[HSE06 hybrid DFT] AgIn2AsSe2 [I-4m2], (100) surface, 4.3 Å film: calculated smallest direct gap = 1.130 eV
[HSE06 hybrid DFT] Bi3Te2Se2 (110) surface [C2/m, No. 12], 8.3 Å thin film: calculated smallest direct gap = 0.305 eV